1. Ti3Sn2O8 (R-3m): r²SCAN average volume per atom 16.0 Å³/atom
2. orthorhombic Nb3Ta3Ba5CsO18 (Pmm2, no. 25): r2SCAN, from the optical spectrum intraband plasma frequency 3.98 eV